Calculated properties

PBEsol + Landauer transport predicts that O interstitial at the 53° asymmetric GB (12 -10 -2 3)/(-4 -6 10 13) in hcp Ru (site ranked 47 of 161 by stability with a machine-learned interatomic potential (1 = most stable), 0.77 solute atoms/nm²) (remark: the same calculation in r2SCAN missed its lab check on pure metals' clean boundaries) has a solute contribution to the specific grain boundary resistance of 0.051 fΩ m², a resistance-area product of 0.838 fΩ m², an averaged electron reflection probability from the (12 -10 -2 3)-oriented grain of 53.5 %, an averaged electron reflection probability from the (-4 -6 10 13)-oriented grain of 60.4 % and a Landauer conductance per unit cross-sectional area of 0.6794 ×10¹⁵ S/m².
PBEsol + spin-orbit coupling + Landauer transport predicts that Mo at the Σ11 [1-10] symmetric tilt grain boundary with (113) boundary plane in fcc Ir (replacing Ir, 8.16 solute atoms per nm²) (remark: the same calculation in r2SCAN missed its lab check on pure metals' clean boundaries; the solute hardly binds there; the solute's site lies off the boundary plane; may not be converged) has a solute contribution to the specific grain boundary resistance of 0.429 fΩ m², a resistance-area product of 0.757 fΩ m², a mean reflection coefficient for electrons of 59.5 % and a Landauer conductance per unit cross-sectional area of 0.7858 ×10¹⁵ S/m².
r2SCAN + Landauer transport gives the Si impurity in the coherent twin boundary (Σ3 [1-10](111) symmetric tilt) of FCC Cu (replacing Cu, 1.51 solute atoms per nm²) (remark: this method missed its lab check on pure metals' clean boundaries; the solute hardly binds there; the solute's site lies off the boundary plane; may not be converged) a solute contribution to the specific grain boundary resistance of 0.0562 fΩ m², a resistance-area product of 0.0813 fΩ m², a mean reflection coefficient for electrons of 8.32 % and a Landauer conductance per unit cross-sectional area of 1.023 ×10¹⁵ S/m².
PBEsol + Landauer transport gives a 52.2°-misoriented bicrystal of CsCl-type NiAl with Ni replaced by Al at the asymmetric Σ75 (3 -4 0)/(2 -11 10) interface (minimum-energy configuration among those tested, 1.63 antisite atoms/nm²) (remark: the same calculation in r2SCAN missed its lab check on pure metals' clean boundaries; includes any change in the boundary's own structure; a lower structure may exist; may not be converged) a solute contribution to the specific grain boundary resistance of -0.003 fΩ m².